1. ordered Ga₀.₅Al₀.₅Bi (#122): LDA density 6.90 g/cm³, energy above competing phases 67 meV/atom, states at Fermi level 0.02 per eV per atom
2. CoNi3Be4 (Im-3m): r2SCAN density 6.55 g/cm³, energy above competing phases -7 meV/atom, cohesive energy 4.67 eV/atom, states at Fermi level 0.14 per eV per atom